compound & symmetry & method & result \\
\hline
Y3Ag3TiS8 & R-3m & r²SCAN + SOC & valence-band spin splitting 0.00 meV; valence-band spin-splitting coefficient α 0.00 eV Å; spin splitting ΔCB 0.00 meV; SOC-induced spin-splitting parameter α (conduction band) 0.00 eV Å \\
monoclinic Sr2Pd6AuGe & C2/m & DFT (r2SCAN) & mean atoms-in-molecules (AIM) basin volume for Sr 19.2 Å3; mean atoms-in-molecules (AIM) basin volume for Pd 21.7 Å3; mean atoms-in-molecules (AIM) basin volume for Au 25.2 Å3; mean atoms-in-molecules (AIM) basin volume for Ge 16.4 Å3 \\
tetragonal Ca4Cd3In & I4/mmm & DFT (r2SCAN) & atomic volume 27.9 Å³/atom \\
monoclinic Na2Ca3I8 & C2/m & r²SCAN+rVV10 & m* of holes at 13° from the normal to (100) 1.0 m_0; hole mass 13° off the c-axis 3.8 m_0; hole effective mass along the b axis 5.7 m_0 \\
orthorhombic TiW3B4 & Pmm2 & DFT (r2SCAN) & L* (CIELAB colour) 77; a* 0.00; b* (CIELAB color) 1; metric chroma C*ab 1 \\
rhombohedral BaIrF6 & R-3 & r²SCAN shifted to the HSE06 gap & calculated E_onset − Eg 0.14 eV; direct optical absorption onset E_onset at 10 μm⁻¹ 2.22 eV; direct absorption coefficient at 589 nm 0.00 per μm; η_max of an ideal 0.5 μm thick solar cell (direct transitions only) 3.9 % \\
trigonal Ba2LaTe3 & P-3m1 & r²SCAN+rVV10 & n(Ba 5p) per atom summed over filled states 6.0; centroid of the occupied Ba 5p PDOS (EF = 0) -14.52 eV; n(La 5d) per atom summed over filled states 2.1; n(La 4f) per atom summed over filled states 0.2; centroid of the occupied La 4f PDOS (EF = 0) -2.64 eV; n(Te 5s) per atom summed over filled states 1.8 \\
orthorhombic ZnN6O14 & Fdd2 & r²SCAN + SOC & valence-band spin splitting 1 meV; spin splitting ΔCB 0.00 meV \\
monoclinic TiSn(PO4)2 & P21/m & hybrid DFT (HSE06) & calculated direct band gap 3.09 eV; calculated fundamental gap including spin–orbit effects 3.01 eV; calculated lowest direct energy gap with spin–orbit effects 3.08 eV \\
triclinic Cu2AsBr5 & P1 & r²SCAN+rVV10 & ΔE(VB1–VB2) 0.08 eV \\
Cu(NH3)Cl & I213 & r²SCAN+rVV10 & mean atoms-in-molecules (AIM) basin volume for Cu 16.5 Å3; mean atoms-in-molecules (AIM) basin volume for N 14.6 Å3; mean atoms-in-molecules (AIM) basin volume for H 3.4 Å3; mean atoms-in-molecules (AIM) basin volume for Cl 29.3 Å3 \\
rhombohedral ZrCo3B2 & R-3m & DFT (r2SCAN) & n(Zr 4d) per atom summed over filled states 3.0; centroid of the occupied Zr 4d PDOS (EF = 0) -2.92 eV; n(Co 3d) per atom summed over filled states 7.8; centroid of the occupied Co 3d PDOS (EF = 0) -2.14 eV; n(B 2p) per atom summed over filled states 2.7; centroid of the occupied B 2p PDOS (EF = 0) -4.29 eV \\
tetragonal K5AgO2S & P4/mmm & r²SCAN+rVV10 & n(S 3p) per atom summed over filled states 5.4; occupied S 3p band center relative to the valence band maximum -0.94 eV \\
monoclinic Sr2AgFe2N3 & C2/c & DFT (r2SCAN) & main component Vzz of the EFG tensor at Ag -20.3 ×10²¹ V/m²; asymmetry parameter of the electric field gradient at Ag 0.09; main component Vzz of the EFG tensor at Sr -5.09 ×10²¹ V/m²; asymmetry parameter of the electric field gradient at Sr 0.68; Sr quadrupolar coupling constant CQ (absolute value) 37.5 MHz; highest ν_NQR(Sr) 6.01 MHz \\
hexagonal Zr5ZnSb3 & P63/mcm & DFT (r2SCAN) & imaginary part of the dielectric constant due to interband transitions at 0.5 eV 58; imaginary part of the dielectric constant due to interband transitions at 0.75 eV 44; imaginary part of the dielectric constant due to interband transitions at 1 eV 38; imaginary part of the dielectric constant due to interband transitions at 1.25 eV 31; imaginary part of the dielectric constant due to interband transitions at 1.5 eV 25; imaginary part of the dielectric constant due to interband transitions at 2 eV 19 \\
tetragonal BaSnP & P4/nmm & r²SCAN+rVV10 & DOS at EF 0.34 per eV per atom \\